DFT results

- palladium bromide (PdBr$_2$) in Pnnm, temperature: 600, carriers: electrons, doping: 19: r²SCAN polar optical phonon scattering rate of electrons in the pure crystal at 600 K 135.9 per ps, deformation potential constant E$_1$ for electrons 0.5 eV, electronic contribution to the dielectric constant as entered in AMSET 6.4, static dielectric constant ε$_s$ (AMSET input) 7.2, effective polar optical phonon energy ħω_po 12 meV, longitudinal modulus used as AMSET input 19 GPa
- ordered Cd$_{0.5}$Zn$_{0.5}$As$_2$ in F222, temperature: 600, bands: hse06, carriers: electrons, doping: 19: AMSET without the carriers' screening of phonons (r2SCAN's bands fitted to HSE06's, with spin-orbit coupling) polar optical phonon scattering rate of electrons in the pure crystal at 600 K 47.9 per ps, Seebeck coefficient calculated with AMSET at 600 K and an electron concentration of 10¹⁹ cm⁻³ -271 μV K⁻¹
- CdZnSb3As in P41, temperature: 600, bands: hse06, carriers: electrons, doping: 19: AMSET without the carriers' screening of phonons (r2SCAN's bands fitted to HSE06's, with spin-orbit coupling) polar optical phonon scattering rate of electrons in the pure crystal at 600 K 22.6 per ps, Seebeck coefficient calculated with AMSET at 600 K and an electron concentration of 10¹⁹ cm⁻³ -407 μV K⁻¹
- Cu$_2$HgSiTe$_4$ in I$\bar{4}$2m, temperature: 600, bands: hse06, carriers: electrons, doping: 19: AMSET without the carriers' screening of phonons (r2SCAN's bands fitted to HSE06's, with spin-orbit coupling) polar optical phonon scattering rate of electrons in the pure crystal at 600 K 34.5 per ps, Seebeck coefficient calculated with AMSET at 600 K and an electron concentration of 10¹⁹ cm⁻³ -256 μV K⁻¹
- InSbSi2Te6 in R3, temperature: 600, bands: hse06, carriers: electrons, doping: 19: AMSET without the carriers' screening of phonons (r2SCAN's bands fitted to HSE06's, with spin-orbit coupling) polar optical phonon scattering rate of electrons in the pure crystal at 600 K 104.8 per ps, Seebeck coefficient calculated with AMSET at 600 K and an electron concentration of 10¹⁹ cm⁻³ -389 μV K⁻¹
- Zn$_2$GeAs$_2$I$_2$ in P$\bar{4}$m2, temperature: 600, bands: hse06, carriers: electrons, doping: 19: AMSET without the carriers' screening of phonons (r2SCAN's bands fitted to HSE06's, with spin-orbit coupling) polar optical phonon scattering rate of electrons in the pure crystal at 600 K 127.6 per ps, Seebeck coefficient calculated with AMSET at 600 K and an electron concentration of 10¹⁹ cm⁻³ -369 μV K⁻¹
- MgGa$_2$GeSb$_4$ in I$\bar{4}$2m, temperature: 600, bands: hse06, carriers: electrons, doping: 19: AMSET without the carriers' screening of phonons (r2SCAN's bands fitted to HSE06's, with spin-orbit coupling) polar optical phonon scattering rate of electrons in the pure crystal at 600 K 6.1 per ps, Seebeck coefficient calculated with AMSET at 600 K and an electron concentration of 10¹⁹ cm⁻³ -174 μV K⁻¹